DFT results

BeHgPbSe4 (Ama2) | DFT-PBEsol | average DOS within approximately ±0.4 eV of the Fermi level: 0.340 states/eV per atom | energy relative to the ordered I-4 structure: 32.66 meV per atom
lanthanum diantimonide (LaSb2) (P4/nmm) | DFT-HSE06 | average DOS within approximately ±0.4 eV of the Fermi level: 0.568 states/eV per atom
BaCoC2O6 (R-3m), (0001)-layered antiferromagnetic order | DFT-r2SCAN | average DOS within approximately ±0.4 eV of the Fermi level: 0.268 states/eV per atom | largest local magnetic moment (spin contribution): 2.641 μB | total energy with respect to the ferromagnetically initialised solution: 0.41 meV per Co atom
YRh2Si2 (I4/mmm) | DFT-HSE06 | average DOS within approximately ±0.4 eV of the Fermi level: 0.318 states/eV per atom
As3Se3O (P63/m) | DFT-r2SCAN (remark: doubtful) | average DOS within approximately ±0.4 eV of the Fermi level: 0.226 states/eV per atom
CuTlSeS (P-4) | DFT-PBEsol | average DOS within approximately ±0.4 eV of the Fermi level: 0.188 states/eV per atom
Y6CSb2S3 (C2/m) | DFT-PBEsol | average DOS within approximately ±0.4 eV of the Fermi level: 0.308 states/eV per atom
Hf4FeZn3 (P4/mmm), NM calculation | HSE12s | average DOS within approximately ±0.4 eV of the Fermi level: 0.281 states/eV per atom | energy difference E − E(FM start): 1031 meV per Fe atom